Within r2SCAN+rVV10, the (10-10) surface of wurtzite MgTe (space group P63mc) (ending in MgTe over MgTe) is found to have a Δz of surface Mg (positive away from the slab center) of -0.64 Å and a Δz of surface Te (positive away from the slab center) of 0.21 Å.
rhombohedral N$_{2}$NaNb(0001) (space group No. 166) (terminated by half a layer of Na, with N beneath) was studied in r2SCAN (remark: The ionisation energy lies outside the usual range, so it may be wrong), where its Δz of surface Na (positive away from the slab center) equals -0.27 Å.
epsilon1-copper germanide(001) (space group No. 59) (CuGe-terminated, with 2 Cu beneath) was studied in r2SCAN, where its Δz of surface Ge (positive away from the slab center) equals -0.03 Å and its Δz of surface Cu (positive away from the slab center) equals -0.17 Å.
Within r2SCAN, D0a Ni$_{3}$Ta(001) (terminated by 2 Ni, with Ni beneath) is found to have a Δz of surface Ni (positive away from the slab center) of -0.07 Å.
The (001) surface of BaMn4O8 (space group I4/m) (ending in BaMn4O8 over BaMn4O8) was studied in r2SCAN, where its Δz of surface Ba (positive away from the slab center) equals 0.12 Å and its Δz of surface Mn (positive away from the slab center) equals -0.26 Å.
tetragonal CuMg$_{4}$Rh$_{3}$(101) (space group No. 139) (terminated by half a layer of Cu, with Mg beneath) was studied in r2SCAN, where its Δz of surface Cu (positive away from the slab center) equals -0.43 Å.
Within r2SCAN, orthorhombic ruthenium monophosphide(011) (space group No. 62) (P-terminated, with Ru beneath) is found to have a Δz of surface P (positive away from the slab center) of -0.16 Å.
Within r2SCAN+rVV10, the (010) surface of Y3InO (space group Ama2) (ending in In over 3 Y) is found to have a Δz of surface In (positive away from the slab center) of -0.40 Å.
cubic BaHg(100) (space group No. 221) (terminated by half a layer of Hg, with Ba beneath) was studied in r2SCAN, where its Δz of surface Hg (positive away from the slab center) equals -0.24 Å.
tetragonal Au$_{2}$Gd$_{2}$Sn(100) (space group No. 127) (terminated by half a layer of Sn, with Au beneath) was studied in r2SCAN, where its Δz of surface Sn (positive away from the slab center) equals -0.29 Å.
Within r2SCAN, orthorhombic In$_{2}$Ir$_{2}$PdSnY$_{3}$(010) (space group No. 38) (terminated by half a layer of YPdSn, with In beneath) is found to have a Δz of surface Pd (positive away from the slab center) of -0.15 Å, a Δz of surface Y (positive away from the slab center) of -0.29 Å and a Δz of surface Sn (positive away from the slab center) of 0.15 Å.
Within r2SCAN, the (010) surface of Rb2BeF4 (space group Pnma) (ending in F over Rb2BeF2) is found to have a Δz of surface F (positive away from the slab center) of -0.12 Å.
orthorhombic InS$_{2}$Y$_{4}$(100) (space group No. 63) (InS2Y4-terminated, with InS2Y4 beneath) was studied in r2SCAN+rVV10, where its Δz of surface In (positive away from the slab center) equals -0.06 Å and its Δz of surface S (positive away from the slab center) equals 0.06 Å.
Within r2SCAN, monoclinic C$_{2}$Nb$_{2}$V(010) (space group No. 12) (C2Nb2V-terminated, with C2Nb2V beneath) is found to have a Δz of surface Nb (positive away from the slab center) of -0.12 Å, a Δz of surface C (positive away from the slab center) of 0.09 Å and a Δz of surface V (positive away from the slab center) of -0.13 Å.
Within r2SCAN, orthorhombic Ca$_{2}$SiZn$_{3}$(001) (space group No. 69) (terminated by half a layer of Ca, with ZnSi beneath) is found to have a Δz of surface Ca (positive away from the slab center) of 0.16 Å.
Within r2SCAN+rVV10, orthorhombic Au$_{2}$BaS$_{4}$Sn(011) (space group No. 20) (AuS$_{2}$-terminated, with 2 S beneath) is found to have a Δz of surface S (positive away from the slab center) of 0.00 Å and a Δz of surface Au (positive away from the slab center) of -0.03 Å.
Within r2SCAN+rVV10, the (0001) surface of r-BS (space group R-3m) (ending in S over B) is found to have a Δz of surface S (positive away from the slab center) of 0.00 Å.
Within r2SCAN, half-Heusler MgPdSb(100) (space group No. 216) (terminated by half a layer of Pd, with MgSb beneath) is found to have a Δz of surface Pd (positive away from the slab center) of -0.34 Å.
The (0001) surface of LaPdSb (space group P63/mmc) (ending in half a plane of La over PdSb) was studied in r2SCAN+rVV10, where its Δz of surface La (positive away from the slab center) equals -0.41 Å.
orthorhombic O$_{7}$SeTe$_{2}$(010) (space group No. 31) (O-terminated, with Se, 2 O and O beneath) was studied in r2SCAN+rVV10, where its Δz of surface O (positive away from the slab center) equals -0.16 Å.
The (110) surface of Mg2CdTeSe2 (space group Cmc21) (ending in MgSe over CdTe) was studied in r2SCAN+rVV10, where its Δz of surface Mg (positive away from the slab center) equals -0.52 Å and its Δz of surface Se (positive away from the slab center) equals 0.11 Å.
Within r2SCAN+U, the (100) surface of jacobsite (manganese ferrite) (terminated by half a layer of Mn, with 2 O beneath) is found to have a Δz of surface Mn (positive away from the slab center) of -0.71 Å.
rhombohedral Mo$_{3}$Te$_{4}$(10-11) (space group No. 148) (Te-terminated, with Te and Mo beneath) was studied in r2SCAN, where its Δz of surface Te (positive away from the slab center) equals -0.01 Å.
triclinic C$_{9}$H$_{11}$Cu$_{2}$N$_{15}$(011) (space group No. 2) (terminated by N (out of HN), with H, H, HN, H (out of HN) and C$_{2}$H beneath) was studied in r2SCAN+rVV10, where its Δz of surface N (positive away from the slab center) equals -0.80 Å.
Within r2SCAN, rhombohedral AgAl$_{2}$GaSc$_{4}$(11-20) (space group No. 166) (AgAl2GaSc4-terminated, with AgAl2GaSc4 beneath) is found to have a Δz of surface Sc (positive away from the slab center) of 0.01 Å, a Δz of surface Ga (positive away from the slab center) of -0.26 Å, a Δz of surface Al (positive away from the slab center) of 0.28 Å and a Δz of surface Ag (positive away from the slab center) of -0.13 Å.
hexagonal BaNbO$_{3}$(10-10) (space group No. 194) (terminated by half a layer of Ba$_{2}$O$_{2}$, with 2 O beneath) was studied in r2SCAN (remark: The ionisation energy lies outside the usual range, so it may be wrong), where its Δz of surface Ba (positive away from the slab center) equals -0.24 Å and its Δz of surface O (positive away from the slab center) equals -0.21 Å.
Within r2SCAN, trigonal F$_{6}$SrZn$_{2}$(11-20) (space group No. 162) (terminated by 2 F, with F beneath) is found to have a Δz of surface F (positive away from the slab center) of -0.14 Å.
triclinic C$_{8}$H$_{7}$NdO$_{9}$(001) (space group No. 2) (terminated by O (out of HO), with O, half a layer of C, H, H (out of HO) and HO beneath) was studied in r2SCAN+rVV10, where its Δz of surface O (positive away from the slab center) equals -0.06 Å.
Within r2SCAN, beta-platinum dioxide(010) (space group No. 58) (O-terminated, with Pt beneath) is found to have a Δz of surface O (positive away from the slab center) of 0.29 Å.
monoclinic calcium pyroborate(10-3) (space group No. 14) (terminated by O (out of CaBO$_{4}$), with CaBO, CaBO$_{3}$ (out of CaBO$_{4}$) and CaBO$_{4}$ beneath) was studied in r2SCAN, where its Δz of surface O (positive away from the slab center) equals 0.07 Å.
monoclinic FeRh$_{2}$Se$_{4}$(100) (space group No. 12) (terminated by half a layer of Fe, with 2 Se beneath) was studied in r2SCAN, where its Δz of surface Fe (positive away from the slab center) equals -0.39 Å.
Within r2SCAN+rVV10, orthorhombic AuLa$_{5}$Se$_{4}$(105) (space group No. 71) (AuLa5Se4-terminated, with AuLa5Se4 beneath) is found to have a Δz of surface La (positive away from the slab center) of -0.13 Å, a Δz of surface Se (positive away from the slab center) of 0.14 Å and a Δz of surface Au (positive away from the slab center) of -0.10 Å.